Within r2SCAN, Pt8GaAl2 (Immm) is found to have a Pt 5d orbital occupancy per atom of 9.0, an occupied Pt 5d band center relative to the Fermi level of -3.35 eV, a Ga 4s orbital occupancy per atom of 1.2, an occupied Ga 4s band center relative to the Fermi level of -7.73 eV, a Ga 4p orbital occupancy per atom of 2.2 and an occupied Ga 4p band center relative to the Fermi level of -4.94 eV. Within r2SCAN, Cu2 Ga1 Zn8 (C2/m, no. 12) is found to have a Cu 3d orbital occupancy per atom of 9.8, an occupied Cu 3d band center relative to the Fermi level of -3.38 eV, a Zn 3d orbital occupancy per atom of 10, an occupied Zn 3d band center relative to the Fermi level of -7.79 eV, a Ga 4s orbital occupancy per atom of 1.7 and an occupied Ga 4s band center relative to the Fermi level of -6.80 eV. Within r2SCAN, Ca1 Ge1 O8 P2 (C2/m, no. 12) is found to have a Ge 4s orbital occupancy per atom of 0.6, a mean energy of the filled germanium 4s states measured from the valence band edge of -9.78 eV, a Ge 4p orbital occupancy per atom of 1.0, a mean energy of the filled germanium 4p states measured from the valence band edge of -6.78 eV, a P 3p orbital occupancy per atom of 1.1 and a mean energy of the filled phosphorus 3p states measured from the valence band edge of -5.35 eV. Pb3AlF9·H2O (P-1, no. 2) was studied in r2SCAN, where its O 2p orbital occupancy per atom equals 5.0, its mean energy of the filled oxygen 2p states measured from the valence band edge equals -3.56 eV, its H 1s orbital occupancy per atom equals 0.3, its mean energy of the filled hydrogen 1s states measured from the valence band edge equals -6.58 eV, its F 2p orbital occupancy per atom equals 5.6 and its mean energy of the filled fluorine 2p states measured from the valence band edge equals -2.73 eV. LaPdSi3 (I4mm) was studied in r2SCAN, where its La 5d orbital occupancy per atom equals 2.2, its occupied La 5d band center relative to the Fermi level equals -3.42 eV, its La 4f orbital occupancy per atom equals 0.2, its occupied La 4f band center relative to the Fermi level equals -1.88 eV, its Pd 4d orbital occupancy per atom equals 9.2 and its occupied Pd 4d band center relative to the Fermi level equals -4.55 eV. Al1 Ca10 Nb1 O50 Si10 Ti8 (P-1, no. 2) was studied in r2SCAN, where its Si 3p orbital occupancy per atom equals 0.9, its mean energy of the filled silicon 3p states measured from the valence band edge equals -4.10 eV, its O 2p orbital occupancy per atom equals 5.1 and its mean energy of the filled oxygen 2p states measured from the valence band edge equals -2.36 eV. Within r2SCAN, O3 Sc2 (R-3c, no. 167) is found to have a Sc 3d orbital occupancy per atom of 1.2, a mean energy of the filled scandium 3d states measured from the valence band edge of -2.11 eV, an O 2p orbital occupancy per atom of 5.0 and a mean energy of the filled oxygen 2p states measured from the valence band edge of -1.56 eV. Cu1 S2 Ta1 (P63/mmc, no. 194) was studied in r2SCAN, where its Cu 3d orbital occupancy per atom equals 9.7, its occupied Cu 3d band center relative to the Fermi level equals -2.97 eV, its Ta 5d orbital occupancy per atom equals 4.1, its occupied Ta 5d band center relative to the Fermi level equals -3.54 eV, its S 3p orbital occupancy per atom equals 4.6 and its occupied S 3p band center relative to the Fermi level equals -4.91 eV. Within r2SCAN, Pd5 Zn1 (R32, no. 155) is found to have a Pd 4d orbital occupancy per atom of 9.4, an occupied Pd 4d band center relative to the Fermi level of -2.43 eV, a Zn 3d orbital occupancy per atom of 10 and an occupied Zn 3d band center relative to the Fermi level of -6.85 eV. C12H32Au2Cl8N2O6 (P-1) was studied in r2SCAN+rVV10, where its C 2p orbital occupancy per atom equals 2.8, its mean energy of the filled carbon 2p states measured from the valence band edge equals -4.99 eV, its O 2p orbital occupancy per atom equals 4.6, its mean energy of the filled oxygen 2p states measured from the valence band edge equals -3.44 eV, its Cl 3p orbital occupancy per atom equals 5.4 and its mean energy of the filled chlorine 3p states measured from the valence band edge equals -1.97 eV. Within r2SCAN, C1 Ti2 V1 Zn1 (P4/mmm, no. 123) is found to have a Ti 3d orbital occupancy per atom of 3.0, an occupied Ti 3d band center relative to the Fermi level of -2.01 eV, a V 3d orbital occupancy per atom of 3.9, an occupied V 3d band center relative to the Fermi level of -1.82 eV, a Zn 3d orbital occupancy per atom of 9.9 and an occupied Zn 3d band center relative to the Fermi level of -6.96 eV. Ge1 Hf2 Mn3 (P63/mmc, no. 194) was studied in r2SCAN, where its Hf 5d orbital occupancy per atom equals 3.1, its occupied Hf 5d band center relative to the Fermi level equals -1.99 eV, its Mn 3d orbital occupancy per atom equals 5.7, its occupied Mn 3d band center relative to the Fermi level equals -2.42 eV, its Ge 4s orbital occupancy per atom equals 1.4 and its occupied Ge 4s band center relative to the Fermi level equals -9.55 eV. Within r2SCAN+U, Ba2 Mn2 O13 P1 Si2 Ti1 (P-1, no. 2) is found to have a Si 3p orbital occupancy per atom of 0.9, a mean energy of the filled silicon 3p states measured from the valence band edge of -5.66 eV, a P 3p orbital occupancy per atom of 1.0, a mean energy of the filled phosphorus 3p states measured from the valence band edge of -4.41 eV, an O 2p orbital occupancy per atom of 5.1 and a mean energy of the filled oxygen 2p states measured from the valence band edge of -3.45 eV. Within r2SCAN, Au3 Y2 Zn1 (Fmmm, no. 69) is found to have an Y 4d orbital occupancy per atom of 2.2, an occupied Y 4d band center relative to the Fermi level of -2.62 eV, an Au 5d orbital occupancy per atom of 9.6, an occupied Au 5d band center relative to the Fermi level of -4.88 eV, a Zn 3d orbital occupancy per atom of 10 and an occupied Zn 3d band center relative to the Fermi level of -7.50 eV. Ge3 Ir1 La2 (Fmmm, no. 69) was studied in r2SCAN, where its La 5d orbital occupancy per atom equals 2.0, its occupied La 5d band center relative to the Fermi level equals -2.49 eV, its La 4f orbital occupancy per atom equals 0.2, its occupied La 4f band center relative to the Fermi level equals -1.70 eV, its Ir 5d orbital occupancy per atom equals 8.1 and its occupied Ir 5d band center relative to the Fermi level equals -2.52 eV. Within r2SCAN, Ca1 O9 P3 Tl1 (P-6c2, no. 188) is found to have an O 2p orbital occupancy per atom of 5.0 and a mean energy of the filled oxygen 2p states measured from the valence band edge of -3.24 eV.